Calculated properties

Cd3BN3 (space group P4/mmm, tetragonal)
functional: HSE06
computed E_g: 0.00 eV

Al2InNP2 (space group P3m1, trigonal)
functional: HSE06
computed E_g: 0.00 eV

CuCaO2 (space group Cmmm, orthorhombic), +3% biaxial strain parallel to (010)
functional: r2SCAN+D3(BJ)
computed E_g: 0.00 eV
experiment: unstrained CuCaO2 (P4/mmm): band gap 1.5 eV

Co7NiGe4 (space group C2/m)
functional: HSE03
computed E_g: 0.00 eV

calcium tellurate (space group I4_1/a, tetragonal)
functional: r2SCAN
computed E_g: 2.93 eV

SnY4S7 (space group P-3m1), at 0.5 GPa
functional: B3PW91
computed E_g: 2.52 eV

CCl3F3Ge (space group C2/m, monoclinic)
functional: evGW@r2SCAN
computed E_g: 9.68 eV

PtHf2Se6 (space group R-3, rhombohedral)
functional: evGW0@r2SCAN
computed E_g: 1.73 eV

K2ZrTiO6 (space group Cm), -0.8% uniaxial strain along [100]
functional: WC
computed E_g: 2.21 eV

Pt3O8 (space group R-3), +2% biaxial strain in the (0001) plane
functional: r2SCAN
computed E_g: 0.00 eV

C4SeS5 (space group Pc), at 2 GPa
functional: HSE06+D3
computed E_g: 1.57 eV

Sr2HfPtO6 (space group Fm-3m)
functional: mTASK
computed E_g: 2.62 eV

HfAlGe (space group Cmcm), -1.5% biaxial strain in the (001) plane
functional: PBEsol
computed E_g: 0.00 eV

WMoIn2N6 (space group R3, rhombohedral)
functional: DD-r2SCANH
computed E_g: 2.12 eV

Cu2HPSe4 (space group P1)
functional: r2SCAN
computed E_g: 0.68 eV

Pd7V (space group I4/mmm, tetragonal)
functional: vdW-DF3-opt2
computed E_g: 0.00 eV

SbSe (space group Imm2), -4.5% biaxial strain in the (010) plane, other dimensions held
functional: LAK
computed E_g: 0.00 eV

IrCeCa2 (space group Cmcm, orthorhombic)
functional: HSE03
computed E_g: 0.00 eV

MoIrRu3Ni3 (space group P-4m2), on the lattice of MoIrCo3Ni3
functional: HSE06
computed E_g: 0.00 eV

Mo5Ti (space group Cmmm, orthorhombic)
functional: HISS
computed E_g: 0.00 eV

Ga2Si2O7 (space group C2/m, monoclinic), -3.6% strain along [001], no Poisson relaxation
functional: HSE06
computed E_g: 5.92 eV

AlBiPAs (space group Cm, monoclinic)
functional: M06
computed E_g: 1.03 eV

InAgTeS (space group I2_12_12_1, orthorhombic)
functional: PBEsol
remark: doubtful: the gap is so narrow that the bands may be crossed or inverted
computed E_g: 0.14 eV

CuThPO (space group P4/nmm, tetragonal), -2% biaxial strain parallel to (110)
functional: GAM
computed E_g: 0.00 eV

GaIn4Sb4As (space group I-4m2, tetragonal)
functional: sX-LDA
computed E_g: 0.00 eV

TlGa2 (space group I4/mmm)
functional: HSE06
remark: doubtful: it relaxed to a cell whose proportions differ from the given one's by over 8%
computed E_g: 0.00 eV

Hg4CdMgS6 (space group Cm, monoclinic), -1.6% strain applied along the [100] axis
functional: r2SCAN
computed E_g: 0.72 eV

ordered LaGe0.25Si0.75 (space group Pmm2, orthorhombic), +1.5% biaxial (001) strain at constant perpendicular cell length
functional: HISS
computed E_g: 0.00 eV

CuCoTi2 (space group P4/mmm, tetragonal)
functional: r2SCAN+rVV10
remark: doubtful
computed E_g: 0.00 eV

Ag2Se3 (space group R-3m, rhombohedral)
functional: HSE06+D3(BJ)
computed E_g: 0.00 eV

PtNiNb2 (space group P2/m, monoclinic), +1.5% biaxial strain parallel to (001)
functional: MS2
computed E_g: 0.00 eV

cubic calcium metasilicate perovskite, at 6 gigapascals
functional: HSE06
computed E_g: 6.22 eV